First-principles data

At the r2SCAN molecular dynamics level, one impact of a neutral 25 eV F atom on bare W(110) (incident along the normal, on a line that passes 0.87 Å from W at the top and 0.84 Å from W 2.1 Å below the top, slab at 0 K) (remark: not checked against measurements; one trajectory, not a mean) shows a number of broken bonds remaining in the slab of 0.00.